Compound & Space group & System & Method & Remark & Result \\
\hline
Fe2MnGa & P4/mmm & interstitial H & DFT-r2SCAN & - & H binding energy (one added atom) 0.31 eV; relaxation volume of one H interstitial 0.5 Å³; H-induced change in net cell magnetic moment (one atom added) -0.69 μB; net magnetic moment reduction caused by one added H atom 0.69 μB \\
Li3Mn2Al3O8 & R-3m, rhombohedral & H at an interstitial site (H_i) & r2SCAN+U & - & H binding energy (one added atom) -2.32 eV; relaxation volume of one H interstitial 11.2 Å³; H-induced change in net cell magnetic moment (one atom added) 1 μB \\
Zr14N19 & C2/m, monoclinic & H at an interstitial site (H_i) & DFT-r2SCAN & - & H binding energy (one added atom) 2.05 eV; relaxation volume of one H interstitial 1.9 Å³; H-induced change in net cell magnetic moment (one atom added) 0.00 μB \\
NiCu2Al3 & P-3m1 & interstitial H & DFT-r2SCAN & sensitive to the k-mesh & H binding energy (one added atom) -1.22 eV \\
LiBeSnPN4 & Pc, monoclinic & H at an interstitial site (H_i) & DFT-r2SCAN & may include the filling of a band & H binding energy (one added atom) -1.74 eV \\
PtAlSi & Cmce, orthorhombic & H at an interstitial site (H_i) & DFT-r2SCAN & - & H binding energy (one added atom) -0.34 eV; relaxation volume of one H interstitial 4.8 Å³; H-induced change in net cell magnetic moment (one atom added) 0.00 μB \\
W2B & Fddd & interstitial H & DFT-r2SCAN & - & H binding energy (one added atom) -0.81 eV; relaxation volume of one H interstitial 2.6 Å³; H-induced change in net cell magnetic moment (one atom added) 0.00 μB \\
InSnTe2 & R-3m & interstitial H & r2SCAN+rVV10 & - & H binding energy (one added atom) -0.88 eV; relaxation volume of one H interstitial 12.2 Å³; H-induced change in net cell magnetic moment (one atom added) 0.00 μB \\
Ti7Nb3MoB12C5 & R3m & interstitial H & DFT-r2SCAN & in a cell of 84 atoms & H binding energy (one added atom) -1.45 eV; relaxation volume of one H interstitial 1.8 Å³ \\
ZnAl2SnP4 & I-4, tetragonal & H at an interstitial site (H_i) & SCAN & in a cell of 16 atoms, may include the filling of a band & H binding energy (one added atom) -1.59 eV \\
TiTaC2 & I41/amd, tetragonal & H at an interstitial site (H_i) & DFT-r2SCAN & - & H binding energy (one added atom) -1.57 eV; relaxation volume of one H interstitial 3.0 Å³; H-induced change in net cell magnetic moment (one atom added) 0.00 μB \\
Ta3Ru & Immm, orthorhombic & H at an interstitial site (H_i) & DFT-r2SCAN & - & H binding energy (one added atom) -0.18 eV; relaxation volume of one H interstitial 3.0 Å³; H-induced change in net cell magnetic moment (one atom added) 0.00 μB \\
KRh6As4 & P-6m2, hexagonal & H at an interstitial site (H_i) & DFT (LDA) & - & H binding energy (one added atom) -0.32 eV; relaxation volume of one H interstitial 3.0 Å³; H-induced change in net cell magnetic moment (one atom added) 0.00 μB \\
NiPd5Pt2 & P4/mmm, tetragonal & H at an interstitial site (H_i) & DFT-r2SCAN & - & H binding energy (one added atom) 0.06 eV; relaxation volume of one H interstitial 3.7 Å³; H-induced change in net cell magnetic moment (one atom added) -0.75 μB; net magnetic moment reduction caused by one added H atom 0.75 μB \\
Hf3Zr5N8 & R-3m, rhombohedral & H at an interstitial site (H_i) & DFT-r2SCAN & - & H binding energy (one added atom) -1.26 eV; relaxation volume of one H interstitial 3.1 Å³; H-induced change in net cell magnetic moment (one atom added) 0.00 μB \\
ScB13C & Ima2, orthorhombic & H at an interstitial site (H_i) & DFT-r2SCAN & - & H binding energy (one added atom) -0.79 eV; relaxation volume of one H interstitial 1.1 Å³; H-induced change in net cell magnetic moment (one atom added) 0.00 μB \\
PtCuAl4 & P4/mmm, tetragonal & H at an interstitial site (H_i) & DFT-r2SCAN & - & H binding energy (one added atom) -0.51 eV; relaxation volume of one H interstitial 1.9 Å³; H-induced change in net cell magnetic moment (one atom added) 0.00 μB \\
Ti4Co9Al3 & I4/mmm, tetragonal & H at an interstitial site (H_i) & DFT-r2SCAN & - & H binding energy (one added atom) -0.08 eV; relaxation volume of one H interstitial 0.2 Å³; H-induced change in net cell magnetic moment (one atom added) -2.63 μB; net magnetic moment reduction caused by one added H atom 2.63 μB \\
Y4MgAs4Te & I4/mmm, tetragonal & H at an interstitial site (H_i) & DFT-r2SCAN & in a cell of 20 atoms & H binding energy (one added atom) -0.90 eV; relaxation volume of one H interstitial 2.7 Å³ \\
Pt4Ga3Ge4 & P63mc, hexagonal & H at an interstitial site (H_i) & DFT (LDA) & - & H binding energy (one added atom) -0.43 eV; relaxation volume of one H interstitial 8.0 Å³; H-induced change in net cell magnetic moment (one atom added) 0.00 μB \\
LaRh6As4 & P-6m2, hexagonal & H at an interstitial site (H_i) & DFT-r2SCAN & - & H binding energy (one added atom) -0.68 eV; relaxation volume of one H interstitial 7.6 Å³; H-induced change in net cell magnetic moment (one atom added) 0.00 μB \\
B20 MnSi & - & H at an interstitial site (H_i) & DFT-r2SCAN & - & H binding energy (one added atom) -0.51 eV; relaxation volume of one H interstitial 1.8 Å³; H-induced change in net cell magnetic moment (one atom added) -0.77 μB; net magnetic moment reduction caused by one added H atom 0.77 μB \\
MgAl2Sb2Te & Imm2 & interstitial H & r2SCAN+rVV10 & - & H binding energy (one added atom) -1.34 eV; relaxation volume of one H interstitial 0.6 Å³; H-induced change in net cell magnetic moment (one atom added) 0.72 μB \\
Fe5Al3 & Cmmm, orthorhombic & H at an interstitial site (H_i) & DFT-r2SCAN & in a cell of 16 atoms & H binding energy (one added atom) -0.37 eV; relaxation volume of one H interstitial 1.4 Å³ \\